* TiMoN (I-4m2, no. 119), ε_biax = +0.8% in the (001) plane: DFT-r2SCAN ε_⊥ (normal to the (001) plane) -0.836 %
* Ti2AgCu (P4mm, no. 99), ε_biax = +0.75% in the (001) plane: DFT-PBE ε_⊥ (normal to the (001) plane) -0.964 %
* InBSb2 (P-4m2, no. 115), ε_biax = +2% in the (001) plane: DFT-PBE ε_⊥ (normal to the (001) plane) -1.641 %
* scheelite SrWO4 (I41/a, no. 88), ε_biax = -4.5% in the (001) plane: DFT-r2SCAN ε_⊥ (normal to the (001) plane) 4.263 %
* InGa2B2P5 (I-4m2), -0.5% biaxial strain in the (001) plane: DFT-PBEsol ε_⊥ (normal to the (001) plane) 0.343 %
* Ti2MnFe (P4/mmm), +0.75% biaxial strain in the (001) plane: DFT-PBE ε_⊥ (normal to the (001) plane) -0.423 %
* Pb2AlNbO6 (P4/mmm, no. 123), ε_biax = +2% in the (001) plane: DFT-PBE ε_⊥ (normal to the (001) plane) -1.587 %
* Na2Ti2Sb2O (I4/mmm, no. 139), ε_biax = +1.2% in the (001) plane: DFT-PBE ε_⊥ (normal to the (001) plane) -1.206 %
* chalcopyrite CuBS2, ε_biax = -2.4% in the (001) plane: DFT-PBEsol ε_⊥ (normal to the (001) plane) 2.543 %
* FePt3 (P4/mmm, no. 123), ε_biax = +1% in the (001) plane: DFT-PBEsol ε_⊥ (normal to the (001) plane) -1.207 %
* chromatite (CaCrO4), ε_biax = +0.75% in the (001) plane: DFT-PBE ε_⊥ (normal to the (001) plane) -0.375 %
* rutile-type TaO2, ε_biax = -0.5% in the (001) plane: DFT-r2SCAN ε_⊥ (normal to the (001) plane) 0.455 %
* ScGaAl2P4 (P4/mmm), +1% biaxial strain in the (001) plane: DFT-r2SCAN ε_⊥ (normal to the (001) plane) -0.676 %
* WTiO4 (P-421m, no. 113), ε_biax = +1.5% in the (001) plane: DFT-PBEsol ε_⊥ (normal to the (001) plane) -1.462 %
* CuO (P42/mmc), -0.8% biaxial strain in the (001) plane: DFT-r2SCAN ε_⊥ (normal to the (001) plane) 0.601 %
* tetragonal PbTiO3 (P4mm, no. 99), ε_biax = +0.5% in the (001) plane: DFT-PBE ε_⊥ (normal to the (001) plane) -1.074 %